Simulation summary

In experiments on CuSe3I (R-3m), the optical gap is 2.0 eV (single crystal, 298 K, approximate value, spectral reflectance) and the band gap is 1.95 eV. Calculations on CuSe₃I (No. 166) with HSE yield a calculated minimum direct band gap of 2.18 eV, a calculated energy gap including spin-orbit interaction of 1.93 eV and a calculated SOC-corrected minimum direct gap of 2.08 eV. With r²SCAN, we obtain for MoPt₆Au (No. 123) a volume scaling exponent of the magnetic moment of 4.12 and an incompressibility K of 255 GPa. With r²SCAN, we obtain for Rh₂SnAs (No. 31) a volume-normalized absorption cross section of a small nanosphere in water (400–700 nm) of 12 μm²/μm³ and a volume-normalized absorption cross section of a small nanosphere in water (700–1350 nm) of 3.6 μm²/μm³. With r²SCAN, we obtain for BaAu₄Bi (No. 216) a Bader partial charge averaged over Ba sites of 1.31 e, a Bader partial charge averaged over Au sites of -0.35 e and a Bader partial charge averaged over Bi sites of 0.08 e.